Simulation summary

crystal, space group, method, modulus of elasticity in shear [GPa], E-modulus [GPa], Poisson's ratio (μ), crystallographic density D_x [g/cc], K [GPa], universal anisotropy index (5G_V/G_R + K_V/K_R − 6)
YTe2Se, Cmcm, r²SCAN+rVV10, 26.8, 68.2, 0.27, 6.31, 44.3, 2.2
theta-Ga2Cu, -, r2SCAN, 47.7, 123, 0.29, 7.40, 94.3, 0.54
CuRuZr4, Cmmm, r2SCAN, 55.4, 146, 0.31, 7.64, 131, 0.13
Tl2AgI3, R-3, r²SCAN+rVV10, 9.0, 23.8, 0.32, 7.23, 22.2, 0.44
La4Ir2Sn3Ge2, C2/m, r2SCAN, 28.8, 76.6, 0.33, 8.46, 72.9, 1.7
Ga3Nb2Hf3, P6_3/mcm, r2SCAN, 91.4, 227, 0.24, 10.5, 146, 0.07
PtRhNb6, Pm-3, r2SCAN, 90.6, 238, 0.31, 10.3, 215, 0.49
Nb3ScMg2N6, C2/m, r2SCAN, 144, 359, 0.25, 5.97, 238, 0.31